Relaxed structures from a DFT study of these cases:
- a C dangling bond (backed by three Si) with B in place of the C near the interface of SiO2 on the polar faces of 4H-SiC
- a C dangling bond (backed by three Si) near the interface of SiO2 on the polar faces of 4H-SiC

They can include metastable forms and reference structures, such as a clean host or a free molecule. Learned potentials proposed many of the starting structures, and made any amorphous part.

A periodic cell (BC90H7O63Si120, charge -2), relaxed in r2SCAN:
281
Lattice="11.0972 0 0 -0.4268 11.089 0 -0.8096 0.6209 25.9901" pbc="T T T"
C 4.068 4.639 0.503
B 0.189 8.305 0.527
C 3.214 7.622 0.633
C 7.959 1.051 0.745
C 4.944 1.642 0.653
C 0.982 5.281 0.734
C 6.177 6.87 0.705
C 8.254 9.053 0.704
C 10.844 0.147 0.773
C 1.89 2.379 0.765
C 10.006 3.067 0.784
C 7.034 3.894 0.793
C 9.166 6.044 0.828
C 5.299 9.828 0.798
C 2.339 10.589 0.76
Si 3.627 2.902 1.224
Si 2.747 5.87 1.153
Si 5.745 5.141 1.288
Si -0.204 6.659 1.339
Si 7.88 7.335 1.339
Si 4.886 8.088 1.331
Si 1.838 8.807 1.263
Si 10.039 9.465 1.313
Si 7.034 10.326 1.27
Si 1.458 0.653 1.368
Si 6.6 2.183 1.351
Si 0.608 3.582 1.373
Si 8.739 4.327 1.405
Si 4.026 11.05 1.36
Si 9.64 1.374 1.489
C 2.753 5.849 3.124
C 6.595 2.157 3.246
C 3.622 2.904 3.164
C 5.73 5.119 3.199
C 7.882 7.328 3.236
C 4.888 8.078 3.225
C 1.924 8.816 3.232
C 7.034 10.321 3.201
C 4.038 11.044 3.249
C 1.47 0.672 3.262
C 9.599 1.397 3.335
C 0.619 3.611 3.264
C 8.734 4.354 3.282
C -0.228 6.567 3.271
C 9.992 9.539 3.264
Si 3.182 1.18 3.845
Si 5.31 3.394 3.834
Si 2.338 4.135 3.805
Si 7.445 5.605 3.844
Si 4.446 6.351 3.811
Si 1.484 7.089 3.811
Si 6.599 8.577 3.827
Si 0.619 10.016 3.85
Si 6.171 0.432 3.856
Si 0.211 1.897 3.908
Si 8.301 2.635 3.89
Si 10.45 4.862 3.873
Si 9.601 7.815 3.857
Si 3.601 9.308 3.851
Si 8.735 10.751 3.887
C 5.314 3.387 5.748
C 2.344 4.13 5.734
C 4.456 6.349 5.731
C 1.494 7.077 5.74
C 6.596 8.572 5.742
C 6.171 0.424 5.761
C 3.185 1.178 5.763
C 0.201 1.9 5.797
C 8.296 2.636 5.781
C 10.444 4.85 5.774
C 7.443 5.602 5.751
C 9.588 7.812 5.768
C 3.617 9.311 5.768
C 0.625 10.034 5.773
C 8.722 10.765 5.788
Si 1.481 0.669 6.39
Si 9.579 1.399 6.381
Si 6.586 2.143 6.373
Si 3.612 2.898 6.376
Si 0.639 3.632 6.37
Si 8.731 4.367 6.365
Si 5.731 5.119 6.353
Si 2.76 5.852 6.366
Si -0.214 6.584 6.353
Si 7.872 7.335 6.352
Si 4.889 8.075 6.362
Si 1.91 8.802 6.37
Si 10.013 9.537 6.381
Si 7.018 10.285 6.389
Si 4.039 11.029 6.383
C 5.728 5.117 8.25
C -0.211 6.587 8.249
C 7.865 7.338 8.244
C 1.48 0.675 8.296
C 9.579 1.398 8.267
C 6.582 2.133 8.268
C 3.614 2.891 8.29
C 0.646 3.633 8.264
C 8.732 4.363 8.258
C 2.76 5.847 8.282
C 4.889 8.068 8.273
C 1.909 8.802 8.281
C 10.013 9.541 8.285
C 7.015 10.285 8.295
C 4.035 11.027 8.294
Si 10.041 3.113 8.85
Si 6.994 3.864 8.838
Si 9.165 6.12 8.825
Si 7.875 0.923 8.913
Si 4.883 1.657 8.936
Si 1.91 2.405 8.92
Si 4.034 4.615 8.913
Si 1.054 5.353 8.904
Si 6.167 6.837 8.886
Si 3.189 7.571 8.91
Si 0.199 8.306 8.895
Si 8.299 9.051 8.9
Si 5.309 9.789 8.919
Si 2.332 10.527 8.911
Si -0.663 11.27 8.904
C 10.051 3.1 10.72
C 6.985 3.853 10.698
C 9.163 6.124 10.684
C 7.878 0.927 10.835
C 1.908 2.413 10.838
C 4.038 4.614 10.832
C 1.052 5.347 10.826
C 6.167 6.834 10.794
C 3.193 7.572 10.828
C 0.194 8.3 10.798
C 8.296 9.049 10.806
C 5.309 9.788 10.835
C 2.327 10.528 10.811
C -0.667 11.278 10.808
C 4.88 1.655 10.877
Si 8.732 4.359 11.108
Si 1.472 0.679 11.413
Si 5.771 5.097 11.394
Si -0.257 6.566 11.4
Si 7.882 7.303 11.392
Si 1.897 8.803 11.421
Si 10.014 9.546 11.401
Si 7.021 10.283 11.445
Si 9.588 1.429 11.455
Si 6.606 2.168 11.455
Si 3.601 2.905 11.502
Si 0.604 3.626 11.457
Si 2.764 5.848 11.457
Si 4.901 8.064 11.465
Si 4.021 11.002 11.481
C 8.738 4.341 12.837
C 1.476 0.679 13.277
C 5.814 5.083 13.282
C -0.286 6.536 13.31
C 7.9 7.273 13.296
C 1.878 8.799 13.303
C 10.015 9.561 13.278
C 7.02 10.281 13.341
C 9.583 1.454 13.446
C 6.619 2.179 13.396
C 0.564 3.628 13.42
C 2.782 5.861 13.37
C 4.918 8.056 13.417
C 4.018 10.983 13.412
C 3.582 2.922 13.475
Si 7.635 5.441 13.81
Si 8.355 2.881 13.894
Si 10.195 4.796 13.862
Si 4.552 6.301 13.933
Si 1.42 7.075 13.905
Si 9.595 7.817 13.858
Si 0.617 10.047 13.895
Si 8.728 10.778 13.944
Si 6.168 0.429 13.973
Si 3.161 1.148 13.973
Si 0.225 1.876 14.003
Si 5.346 3.414 13.972
Si 2.245 4.197 14.049
Si 6.661 8.528 13.973
Si 3.556 9.218 14.041
C 8.718 4.41 15.163
H 1.26 7.15 15.353
O 9.537 7.946 15.493
O 0.668 10.211 15.545
O 6.056 0.429 15.592
O 2.954 1.026 15.608
O 5.508 3.624 15.608
O 4.787 6.164 15.566
O 6.985 8.562 15.611
O 8.732 10.516 15.58
O 0.429 1.661 15.668
O 1.989 4.48 15.669
O 3.327 8.942 15.663
Si 8.483 9.004 16.147
Si 1.528 0.543 16.236
H 8.699 4.45 16.25
Si 5.18 4.913 16.533
H 10.383 1.752 17.095
Si 2.39 5.128 17.108
O 2.438 6.745 17.106
Si 3.079 8.241 17.121
Si 6.212 0.741 17.154
O 7.437 1.777 17.327
O 3.872 4.566 17.418
O 4.87 1.448 17.742
O 6.268 5.28 17.665
O 8.749 8.942 17.715
O 4.543 8.167 17.791
O 1.216 11.493 17.836
O 6.071 10.397 17.872
O 10.001 1.514 17.951
O 2.092 9.101 18.072
O 1.485 4.572 18.325
Si 8.595 2.135 18.403
O 8.71 3.758 18.529
Si 5.571 9.06 18.649
O 8.935 6.46 18.707
Si 8.388 7.971 18.956
Si 1.468 10.314 18.954
Si 4.537 2.204 19.144
O 6.774 8.061 19.058
O 2.975 2.593 19.264
Si 5.874 5.028 19.262
O 5.474 3.473 19.405
Si 8.696 5.057 19.505
O 0.055 9.989 19.649
Si 1.864 3.694 19.657
H 4.824 5.924 19.732
O 8.15 1.423 19.782
O 4.83 9.547 19.982
O 7.216 5.215 20.145
O 0.507 2.985 20.182
O 2.493 10.665 20.175
O 4.954 1.152 20.283
O 9.053 8.559 20.285
O 9.79 4.844 20.659
Si 4.045 10.759 20.691
Si -0.998 9.661 20.843
O 2.425 4.64 20.867
Si 8.658 1.132 21.295
Si -0.522 3.576 21.313
O 9.248 10.958 21.293
O 9.515 2.445 21.717
O 1.001 6.652 21.74
O -0.212 8.999 22.081
O 7.329 0.898 22.196
Si 1.646 5.231 22.183
O 4.507 10.663 22.229
O 0.426 4.17 22.495
Si 0.201 7.611 22.797
Si 5.613 11.509 23.093
O 9.956 6.794 23.229
O 2.556 5.476 23.486
O 5.225 1.587 23.811
O 8.878 4.423 24.05
O 1.257 7.841 23.983
O 4.14 3.706 24.237
O 9.749 2.016 24.325
O 5.079 6.013 24.304
O 3.969 8.227 24.278
O 6.701 8.256 24.274
O 2.361 10.111 24.326
O 8.652 10.453 24.268
O 6.126 10.634 24.321
O 0.012 11.329 24.277
O 2.65 1.575 24.361
Si 9.57 5.864 24.499
Si 3.694 5.181 24.617
Si 4.087 2.207 24.762
Si 5.34 7.534 24.83
Si 2.454 8.565 24.788
Si 7.331 9.685 24.85
Si 1.487 11.321 24.913
Si 9.648 11.603 24.908
Si 8.804 3.118 25.044
O 7.427 2.162 25.331
O -0.103 5.649 25.287
O 8.402 6.585 25.358
H 0.994 3.009 25.659
H 6.271 4.504 25.69
H 4.458 10.452 25.696

A periodic cell (BC90H7O63Si120, charge -1, net moment 1 μB), relaxed in r2SCAN:
281
Lattice="11.0972 0 0 -0.4268 11.089 0 -0.8096 0.6209 25.9901" pbc="T T T"
C 4.064 4.634 0.501
C 4.939 1.639 0.644
C 3.217 7.616 0.624
C 7.956 1.045 0.738
C 0.982 5.262 0.727
C 6.173 6.861 0.697
B 0.187 8.291 0.699
C 8.241 9.044 0.7
C 10.837 0.147 0.765
C 1.889 2.369 0.757
C 10.006 3.058 0.779
C 7.027 3.885 0.781
C 9.161 6.035 0.818
C 5.297 9.823 0.788
C 2.345 10.585 0.757
Si 3.625 2.897 1.224
Si 2.75 5.857 1.156
Si 6.594 2.177 1.345
Si 5.741 5.133 1.286
Si 7.869 7.324 1.342
Si 4.892 8.082 1.327
Si 1.909 8.821 1.297
Si 9.977 9.506 1.341
Si 7.024 10.325 1.269
Si 1.458 0.65 1.369
Si 0.608 3.564 1.373
Si 8.729 4.312 1.393
Si -0.224 6.574 1.385
Si 4.035 11.052 1.358
Si 9.63 1.375 1.489
C 2.752 5.843 3.12
C 6.593 2.152 3.237
C 3.62 2.898 3.159
C 5.729 5.113 3.193
C 7.879 7.321 3.231
C 4.886 8.073 3.217
C 1.919 8.809 3.23
C 7.031 10.315 3.195
C 4.038 11.039 3.243
C 1.468 0.666 3.257
C 9.598 1.392 3.33
C 0.618 3.604 3.259
C 8.733 4.351 3.268
C -0.226 6.561 3.28
C 9.992 9.531 3.261
Si 3.182 1.177 3.847
Si 5.309 3.388 3.834
Si 2.339 4.128 3.808
Si 7.441 5.597 3.846
Si 4.447 6.343 3.813
Si 1.49 7.078 3.823
Si 6.597 8.572 3.83
Si 6.17 0.43 3.858
Si 0.21 1.892 3.911
Si 8.297 2.632 3.888
Si 10.446 4.846 3.881
Si 9.592 7.806 3.866
Si 3.607 9.306 3.856
Si 0.619 10.017 3.858
Si 8.728 10.751 3.892
C 5.312 3.382 5.743
C 2.343 4.125 5.731
C 7.442 5.597 5.746
C 4.454 6.344 5.727
C 1.493 7.073 5.739
C 6.593 8.566 5.737
C 6.17 0.419 5.757
C 3.184 1.173 5.759
C 0.2 1.896 5.794
C 8.296 2.632 5.774
C 10.442 4.846 5.77
C 9.586 7.807 5.764
C 3.613 9.305 5.761
C 0.623 10.029 5.769
C 8.722 10.758 5.782
Si 1.481 0.666 6.394
Si 9.578 1.396 6.383
Si 6.585 2.139 6.375
Si 3.611 2.893 6.379
Si 0.639 3.628 6.374
Si 8.728 4.362 6.368
Si 5.73 5.113 6.355
Si 2.76 5.846 6.371
Si -0.215 6.579 6.36
Si 7.869 7.329 6.355
Si 4.887 8.069 6.365
Si 1.908 8.797 6.377
Si 10.012 9.532 6.388
Si 7.016 10.279 6.392
Si 4.037 11.026 6.385
C 5.727 5.114 8.246
C -0.212 6.583 8.247
C 7.864 7.334 8.24
C 1.479 0.671 8.293
C 9.578 1.394 8.262
C 6.581 2.13 8.264
C 3.613 2.888 8.287
C 0.645 3.629 8.261
C 8.731 4.36 8.253
C 2.759 5.844 8.279
C 4.888 8.065 8.268
C 1.908 8.798 8.279
C 10.012 9.537 8.283
C 7.014 10.282 8.291
C 4.035 11.023 8.29
Si 6.993 3.861 8.839
Si 9.164 6.117 8.827
Si 7.874 0.92 8.915
Si 4.882 1.654 8.938
Si 1.91 2.402 8.922
Si 10.04 3.109 8.851
Si 4.033 4.611 8.915
Si 1.053 5.349 8.908
Si 6.165 6.834 8.888
Si 3.188 7.568 8.913
Si 0.199 8.303 8.898
Si 8.298 9.048 8.902
Si 5.309 9.786 8.921
Si 2.331 10.524 8.914
Si -0.664 11.267 8.907
C 10.051 3.098 10.718
C 6.984 3.851 10.695
C 9.162 6.122 10.681
C 7.878 0.925 10.832
C 1.907 2.411 10.835
C 4.037 4.612 10.829
C 1.051 5.345 10.825
C 6.166 6.832 10.791
C 3.192 7.57 10.826
C 0.193 8.298 10.796
C 8.296 9.047 10.803
C 5.309 9.786 10.832
C 2.327 10.526 10.808
C -0.668 11.276 10.805
C 4.88 1.653 10.873
Si 8.732 4.357 11.11
Si 1.472 0.677 11.414
Si 5.771 5.095 11.395
Si -0.258 6.564 11.402
Si 7.882 7.302 11.394
Si 1.896 8.801 11.423
Si 10.013 9.545 11.402
Si 7.02 10.281 11.446
Si 9.587 1.427 11.457
Si 6.605 2.166 11.456
Si 3.6 2.903 11.503
Si 0.604 3.624 11.46
Si 2.764 5.846 11.458
Si 4.901 8.062 11.467
Si 4.021 11 11.483
C 8.738 4.341 12.836
C 1.476 0.679 13.275
C 5.814 5.082 13.28
C -0.286 6.536 13.309
C 7.9 7.273 13.296
C 1.877 8.798 13.302
C 10.015 9.56 13.276
C 7.02 10.281 13.339
C 9.584 1.454 13.442
C 6.619 2.178 13.394
C 0.564 3.627 13.419
C 2.782 5.86 13.369
C 4.918 8.056 13.416
C 4.018 10.982 13.409
C 3.582 2.922 13.472
Si 7.635 5.44 13.81
Si 8.355 2.881 13.893
Si 10.194 4.795 13.863
Si 4.553 6.3 13.933
Si 1.42 7.075 13.906
Si 9.595 7.817 13.86
Si 0.617 10.046 13.896
Si 8.728 10.779 13.942
Si 6.168 0.429 13.973
Si 3.162 1.148 13.972
Si 0.225 1.875 14.002
Si 5.347 3.414 13.972
Si 6.661 8.528 13.974
Si 3.555 9.218 14.041
Si 2.246 4.197 14.051
C 8.718 4.409 15.162
H 1.259 7.149 15.353
O 9.537 7.949 15.493
O 0.669 10.213 15.545
O 6.055 0.433 15.59
O 2.956 1.027 15.606
O 5.509 3.625 15.607
O 4.788 6.165 15.565
O 6.986 8.566 15.61
O 8.733 10.521 15.577
O 0.429 1.662 15.666
O 1.992 4.481 15.67
O 3.326 8.944 15.661
Si 8.484 9.01 16.145
Si 1.53 0.546 16.234
H 8.698 4.449 16.248
Si 5.183 4.915 16.532
H 10.39 1.754 17.094
Si 2.395 5.132 17.108
O 2.441 6.749 17.105
Si 3.079 8.245 17.121
Si 6.215 0.747 17.152
O 7.439 1.786 17.322
O 3.877 4.569 17.42
O 4.874 1.453 17.747
O 6.273 5.285 17.662
O 8.752 8.957 17.713
O 4.543 8.175 17.791
O 1.219 11.502 17.835
O 6.076 10.405 17.872
O 10.005 1.525 17.952
O 2.091 9.106 18.073
O 1.493 4.579 18.331
Si 8.598 2.148 18.393
O 8.717 3.771 18.523
Si 5.575 9.066 18.645
O 8.944 6.477 18.703
Si 8.39 7.985 18.951
Si 1.473 10.322 18.951
Si 4.548 2.213 19.148
O 6.777 8.067 19.055
O 2.987 2.604 19.279
Si 5.881 5.036 19.259
O 5.488 3.48 19.407
Si 8.701 5.072 19.493
Si 1.875 3.704 19.661
H 4.829 5.93 19.732
O 0.059 10.006 19.653
O 8.152 1.441 19.777
O 4.84 9.553 19.983
O 7.225 5.228 20.141
O 0.52 2.994 20.193
O 2.499 10.672 20.174
O 4.964 1.161 20.29
O 9.05 8.578 20.284
O 9.801 4.864 20.648
Si 4.051 10.765 20.682
Si -1.003 9.682 20.834
O 2.428 4.656 20.876
Si 8.662 1.156 21.284
Si -0.518 3.596 21.304
O 9.25 10.979 21.304
O 9.516 2.469 21.718
O 1.028 6.689 21.754
O -0.225 9.021 22.085
O 7.339 0.922 22.202
Si 1.647 5.25 22.182
O 4.512 10.669 22.227
O 0.416 4.204 22.496
Si 0.194 7.632 22.785
Si 5.617 11.522 23.077
O 9.958 6.798 23.218
O 2.542 5.506 23.5
O 5.223 1.585 23.818
O 1.186 7.889 24.033
O 8.853 4.438 24.068
O 4.114 3.704 24.221
O 9.756 2.023 24.31
O 5.083 5.997 24.306
O 3.956 8.199 24.26
O 6.689 8.253 24.271
O 2.38 10.113 24.333
O 8.688 10.404 24.317
O 6.145 10.648 24.307
O 0.005 11.269 24.324
O 2.635 1.579 24.354
Si 9.579 5.866 24.483
Si 3.686 5.18 24.611
Si 4.078 2.208 24.752
Si 5.333 7.52 24.82
Si 2.457 8.56 24.775
Si 7.317 9.679 24.844
Si 1.5 11.321 24.911
Si 9.637 11.62 24.901
Si 8.8 3.117 25.04
O 7.437 2.146 25.326
O -0.099 5.651 25.28
O 8.472 6.672 25.352
H 0.994 3.003 25.652
H 6.259 4.495 25.677
H 4.459 10.453 25.685

A periodic cell (BC90H7O63Si120), relaxed in r2SCAN:
281
Lattice="11.0972 0 0 -0.4268 11.089 0 -0.8096 0.6209 25.9901" pbc="T T T"
C 4.06 4.628 0.498
C 4.935 1.638 0.636
C 3.217 7.609 0.614
C 7.953 1.039 0.731
C 1.889 2.36 0.75
C 0.985 5.246 0.709
C 6.168 6.854 0.69
C 8.23 9.035 0.693
C 2.348 10.584 0.749
C 10.833 0.149 0.755
C 10.006 3.051 0.773
C 7.02 3.877 0.769
C 9.156 6.03 0.805
C 5.295 9.818 0.777
B 0.187 8.286 0.958
Si 3.624 2.892 1.224
Si 2.754 5.846 1.158
Si 6.589 2.171 1.341
Si 5.736 5.124 1.285
Si 7.858 7.314 1.342
Si 4.899 8.078 1.323
Si 1.989 8.84 1.319
Si 7.013 10.325 1.266
Si 1.458 0.648 1.371
Si 0.608 3.547 1.372
Si 8.719 4.299 1.376
Si -0.246 6.48 1.421
Si 9.91 9.557 1.36
Si 4.043 11.056 1.356
Si 9.621 1.379 1.489
C 2.751 5.838 3.115
C 6.591 2.147 3.231
C 3.618 2.893 3.155
C 5.728 5.108 3.188
C 7.877 7.315 3.225
C 4.883 8.068 3.21
C 1.912 8.801 3.232
C 7.03 10.311 3.188
C 4.037 11.035 3.237
C 1.468 0.661 3.252
C 9.597 1.388 3.325
C 0.618 3.598 3.253
C 8.732 4.35 3.253
C -0.222 6.556 3.292
C 9.994 9.523 3.262
Si 5.307 3.383 3.836
Si 2.339 4.12 3.812
Si 7.437 5.59 3.847
Si 4.449 6.337 3.816
Si 1.498 7.065 3.838
Si 6.594 8.568 3.832
Si 6.17 0.428 3.86
Si 3.183 1.174 3.851
Si 0.208 1.887 3.915
Si 8.294 2.63 3.887
Si 10.441 4.827 3.889
Si 9.582 7.798 3.875
Si 3.617 9.305 3.862
Si 0.619 10.022 3.869
Si 8.718 10.754 3.898
C 5.311 3.378 5.739
C 2.342 4.122 5.727
C 7.442 5.593 5.741
C 4.453 6.34 5.722
C 1.493 7.069 5.739
C 6.591 8.562 5.733
C 6.169 0.415 5.753
C 3.183 1.169 5.755
C 0.2 1.892 5.79
C 8.295 2.629 5.768
C 10.441 4.842 5.768
C 9.585 7.803 5.762
C 3.61 9.301 5.757
C 0.621 10.025 5.767
C 8.722 10.754 5.778
Si 1.481 0.664 6.4
Si 9.578 1.394 6.386
Si 6.584 2.136 6.377
Si 3.611 2.89 6.383
Si 0.64 3.623 6.379
Si 8.725 4.358 6.372
Si 5.729 5.108 6.358
Si 2.762 5.841 6.377
Si -0.216 6.574 6.366
Si 7.866 7.324 6.36
Si 4.886 8.063 6.369
Si 1.907 8.794 6.384
Si 10.01 9.528 6.394
Si 7.014 10.275 6.395
Si 4.036 11.024 6.389
C 8.73 4.357 8.25
C 5.726 5.111 8.243
C -0.213 6.581 8.245
C 7.863 7.332 8.237
C 1.478 0.669 8.29
C 9.576 1.391 8.259
C 6.58 2.127 8.261
C 3.613 2.885 8.284
C 0.644 3.627 8.258
C 2.759 5.841 8.277
C 4.887 8.063 8.265
C 1.907 8.796 8.277
C 10.011 9.534 8.28
C 7.014 10.279 8.287
C 4.034 11.02 8.286
Si 6.992 3.858 8.841
Si 9.162 6.114 8.83
Si 7.873 0.918 8.918
Si 4.882 1.652 8.94
Si 1.909 2.4 8.925
Si 10.039 3.107 8.854
Si 4.033 4.608 8.918
Si 1.053 5.346 8.911
Si 6.164 6.831 8.89
Si 3.188 7.565 8.917
Si 0.198 8.3 8.902
Si 8.296 9.046 8.905
Si 5.308 9.784 8.923
Si 2.331 10.522 8.917
Si -0.664 11.265 8.909
C 10.05 3.096 10.716
C 6.984 3.85 10.693
C 9.161 6.12 10.68
C 7.877 0.923 10.829
C 1.907 2.41 10.833
C 4.037 4.61 10.827
C 1.051 5.344 10.823
C 6.165 6.831 10.789
C 3.192 7.569 10.825
C 0.193 8.296 10.794
C 8.295 9.046 10.801
C 5.309 9.785 10.829
C 2.326 10.525 10.806
C -0.669 11.275 10.803
C 4.879 1.651 10.87
Si 8.731 4.356 11.111
Si 1.471 0.676 11.416
Si 5.77 5.094 11.397
Si -0.259 6.562 11.405
Si 7.881 7.3 11.397
Si 1.896 8.8 11.425
Si 10.013 9.544 11.404
Si 7.019 10.28 11.447
Si 9.586 1.427 11.458
Si 6.605 2.165 11.457
Si 3.6 2.902 11.505
Si 0.603 3.623 11.462
Si 2.763 5.845 11.461
Si 4.901 8.061 11.47
Si 4.021 10.999 11.484
C 8.737 4.34 12.836
C 1.476 0.678 13.274
C 5.814 5.082 13.279
C -0.287 6.536 13.309
C 7.899 7.273 13.295
C 1.877 8.798 13.301
C 10.015 9.56 13.275
C 7.019 10.281 13.337
C 9.583 1.454 13.438
C 6.618 2.178 13.391
C 0.564 3.628 13.418
C 2.782 5.86 13.368
C 4.918 8.056 13.414
C 4.018 10.982 13.407
C 3.582 2.922 13.47
Si 7.635 5.44 13.811
Si 8.354 2.881 13.893
Si 10.194 4.795 13.863
Si 4.552 6.3 13.933
Si 1.419 7.074 13.907
Si 9.594 7.817 13.861
Si 0.617 10.047 13.896
Si 8.728 10.78 13.94
Si 6.167 0.429 13.973
Si 3.162 1.148 13.971
Si 0.225 1.876 14.002
Si 5.346 3.414 13.972
Si 6.661 8.529 13.975
Si 3.555 9.218 14.041
Si 2.246 4.197 14.052
C 8.718 4.409 15.161
H 1.259 7.149 15.354
O 9.536 7.952 15.493
O 0.669 10.215 15.544
O 6.053 0.436 15.589
O 2.958 1.028 15.604
O 5.509 3.626 15.605
O 4.789 6.165 15.564
O 6.987 8.57 15.61
O 8.733 10.526 15.574
O 0.43 1.664 15.664
O 1.993 4.482 15.67
O 3.325 8.946 15.66
Si 8.485 9.016 16.144
Si 1.531 0.548 16.232
H 8.698 4.45 16.247
Si 5.184 4.916 16.532
H 10.4 1.759 17.096
Si 2.398 5.135 17.108
O 2.442 6.751 17.105
Si 3.079 8.248 17.12
Si 6.217 0.754 17.15
O 7.444 1.792 17.315
O 3.879 4.57 17.421
O 4.88 1.465 17.748
O 6.275 5.286 17.66
O 8.754 8.972 17.712
O 4.543 8.181 17.789
O 1.222 11.509 17.834
O 6.075 10.414 17.874
O 10.012 1.536 17.954
O 2.091 9.109 18.073
O 1.497 4.584 18.334
Si 8.602 2.16 18.383
O 8.722 3.783 18.517
Si 5.576 9.071 18.641
O 8.95 6.492 18.698
Si 8.391 7.997 18.946
Si 1.476 10.329 18.946
Si 4.557 2.222 19.15
O 6.778 8.073 19.052
O 2.995 2.61 19.291
Si 5.885 5.045 19.258
O 5.493 3.489 19.419
Si 8.704 5.087 19.482
Si 1.882 3.711 19.661
H 4.833 5.94 19.731
O 0.062 10.019 19.655
O 8.154 1.457 19.772
O 4.844 9.554 19.984
O 7.231 5.24 20.138
O 0.529 3.001 20.203
O 2.501 10.678 20.173
O 4.973 1.165 20.291
O 9.045 8.595 20.284
O 9.807 4.882 20.637
Si 4.055 10.77 20.672
Si 10.089 9.701 20.824
O 2.429 4.668 20.881
Si 8.666 1.177 21.274
Si -0.517 3.614 21.293
O 9.253 10.999 21.312
O 9.515 2.49 21.72
O 1.056 6.723 21.766
O -0.236 9.04 22.088
O 7.348 0.941 22.205
Si 1.648 5.266 22.179
O 4.513 10.675 22.223
O 0.406 4.235 22.496
Si 0.19 7.652 22.772
Si 5.622 11.528 23.06
O 9.965 6.795 23.201
O 2.53 5.526 23.511
O 5.227 1.576 23.831
O 8.826 4.455 24.09
O 1.127 7.928 24.074
O 4.098 3.701 24.209
O 3.945 8.177 24.245
O 2.625 1.582 24.346
O 9.76 2.026 24.298
O 5.085 5.983 24.308
O 6.685 8.239 24.274
O 2.396 10.114 24.331
O 6.162 10.649 24.288
O 8.717 10.362 24.35
O 0.002 11.229 24.352
Si 9.596 5.865 24.463
Si 3.678 5.176 24.604
Si 4.075 2.207 24.741
Si 5.326 7.507 24.811
Si 2.455 8.557 24.759
Si 7.309 9.668 24.832
Si 1.511 11.32 24.899
Si 9.631 11.627 24.889
Si 8.796 3.115 25.035
O 7.444 2.133 25.321
O -0.085 5.626 25.267
O 8.567 6.76 25.353
H 0.995 2.996 25.645
H 6.244 4.484 25.665
H 4.46 10.451 25.674
